First-principles data

At the r²SCAN level, Mn_Ir at the Σ3 (111)[1-10] STGB in CsCl-type IrAl (solute at the Ir site with the most free volume, 1 atom per 0.62 nm²) (remark: not checked against measurements) shows a segregation energy from a substitutional site in bulk IrAl (negative if bound) of 0.05 eV. According to GGA-PBEsol, P substituting for Al at the metastable form of the coincidence interface of IrAl(110) with O-terminated α-quartz SiO2(0001) (one solute atom per 1.27 nm², matched at 10:6 surface cells, rotated by 0°, SiO2 strained by 1.4% and -0.6%) (remark: not checked against measurements; an idealized interface, with no sites tried inside the SiO2; the partner has distorted; the clean interface may be only metastable) has a segregation energy from a substitutional site in bulk IrAl (negative if bound) (most stable site) of -2.54 eV.